Calculated properties

Formula, Space group, Case, Theory, Surface energy [J/m2]
LaYO3, Ibca, (011) surface, DFT (r2SCAN), 1.06